First-principles data

According to r2SCAN, the O-O pair (O_N–O_N) in cubic boron nitride (charge state 0, Cs symmetry) has a mean distance from O to 3 B neighbours (for the defect's O with the shorter distance to its nearest B) of 1.479 Å, a mean distance from O to 3 B neighbours (for the defect's O with the longer distance to its nearest B) of 1.541 Å and a net spin moment of 0 μB.